First-principles data

At the DFT-PBEsol level, Si2GeSn [Pmm2] (+1.5% biaxial strain in the (001) plane) shows a wavenumber of the lowest-lying optical phonon at the Brillouin zone centre (negative if imaginary) of 75.01 cm-1.